Calculations on Mn8Os2SiGe (#12) with r2SCAN+rVV10 yield a magnetic moment of 2.27 μB/atom.

With HSE06 hybrid DFT, we obtain for a (010)-oriented surface of MnCo2 (#63) (film 6.3 angstroms in thickness) (remark: doubtful) a magnetic moment of 2.49 μB/atom.

Calculations on AgFeAsO4 (I-4) with optB86b-vdW yield a magnetic moment of 0.57 μB/atom.

With r2SCAN meta-GGA, we obtain for a (001)-oriented surface of LaCrF6 (#225) (film 12.6 angstroms in thickness) a magnetic moment of 0.38 μB/atom.

Calculations on FeCo2Ge (#225) with DFT (PBEsol) yield a magnetic moment of 1.33 μB/atom. When it is measured, the saturation moment per atom is 1.39 μB (at 4.2 or 5 K).

With DFT-LDA, we obtain for TiVO4 (#51) a magnetic moment of 0.16 μB/atom.

Calculations on chromium aluminum carbide (#166) with DFT-LDA yield a magnetic moment of 0.33 μB/atom.

With DFT (PBEsol), we obtain for a (001)-oriented surface of α-Sr2VO4 (film 6.3 angstroms in thickness) (remark: doubtful: differences from other cells or methods may come from unequal k-meshes, smearings or other settings) a magnetic moment of 0.10 μB/atom.

With vdW-DF-cx, we obtain for Fe4Pt3Pd2 (#12) a magnetic moment of 1.52 μB/atom.

With DFT (PBEsol), we obtain for a (001)-oriented surface of MnFeB3 (#63) (film 8.8 angstroms in thickness) a magnetic moment of 0.63 μB/atom.

With r2SCAN meta-GGA, we obtain for a (11-20)-oriented surface of Ir2CoPt (#160) (film 8.1 angstroms in thickness) a magnetic moment of 0.63 μB/atom.

With HSE06 hybrid DFT, we obtain for a (101)-oriented surface of Pt2Ni3 (#139) (film 5.3 angstroms in thickness) a magnetic moment of 0.71 μB/atom.

With LAK, we obtain for a (0001)-cut slab of gadolinium oxide (approximately 12 Å thick, with S on the outermost O sites) a magnetic moment of 2.80 μB/atom.

Calculations on a (110)-oriented surface of Co4PdAl5 (#123) (film 6.0 angstroms in thickness) with r2SCAN meta-GGA yield a magnetic moment of 0.29 μB/atom.

With DFT (PBEsol), we obtain for the (100) surface of CaMnNiP2 (I-4m2) (5.7 Å film) a magnetic moment of 0.30 μB/atom.

With DFT (PBEsol), we obtain for Fe4Cu2Al3Ga3 (#139) a magnetic moment of 0.01 μB/atom.